| Crystal | Space group | System | Functional | Remark | Result |
|---|---|---|---|---|---|
| Ti2PBr | P-6m2, hexagonal | ε_biax = +2% in the (0001) plane, all other strains zero | LDA | - | near-Fermi-level density of states (DOS, window half-width ≈ 0.2 eV) 0.817 states/eV per atom; mean Fermi velocity ⟨vF⟩ 1.928 10⁵ m/s |
| ordered Zr0.5Ti0.5Se2 | P-4m2, tetragonal | at 1 gigapascals | PBEsol | doubtful | near-Fermi-level density of states (DOS, window half-width ≈ 0.2 eV) 0.134 states/eV per atom |
| TaNbSiGe | Pmm2, orthorhombic | - | PBE | - | near-Fermi-level density of states (DOS, window half-width ≈ 0.2 eV) 0.416 states/eV per atom |
| GaInSb2 | P3m1 | +2% biaxial strain in the (0001) plane, other dimensions held | PBE | - | near-Fermi-level density of states (DOS, window half-width ≈ 0.2 eV) 0.032 states/eV per atom |